According to HLE17, the (001) surface of BaAg2GeS4 in I222 (11.9 Å film) has an electron affinity (EA) of 4.39 eV.
At the GAM level, the (100) ordered InAs0.2Sb0.8 surface in No. 82 (20.3-Å-thick slab) shows an electron affinity (EA) of 3.65 eV.